| compound | system | theory | remark | result |
|---|---|---|---|---|
| Hf₂Si₂O₅N₂ with an amorphous structure | one H2O molecule, guest at the saddle point, in the migration bottleneck of one glass model, centred 1.18 Å from the nearest atom before gas insertion, tightest contact H to O 1.79 Å | r2SCAN+rVV10 | a learned potential made the glass; bonds of the glass change; for the intact gas, which may also react with the glass; the gas reacts beyond the saddle | ω_harm of the guest (highest mode, fixed host) 3260 cm^-1; 2nd highest harmonic vibrational wavenumber of the guest in the rigid glass 3180 cm^-1; 3rd highest harmonic vibrational wavenumber of the guest in the rigid glass 1430 cm^-1; guest harm. vib. freq. (4th highest, glass fixed) 1010 cm^-1; guest harm. vib. freq. (5th highest, glass fixed) 960 cm^-1; guest harm. vib. freq. (6th highest, glass fixed) 620 cm^-1 |
| Si₄₀O₇₀ model of amorphous SiOₓ with x = 1.75 | one He atom, at one cell's bottleneck, in a ring of 7 Si and 6 O atoms, centred 2.45 Å from the nearest atom of the undisturbed glass, closest contact He to O 2.52 Å, at the transition state | r2SCAN+rVV10 | the glass is a bond-switching model | ω_harm of the guest (highest mode, fixed host) 330 cm^-1; 2nd highest harmonic vibrational wavenumber of the guest in the rigid glass 180 cm^-1 |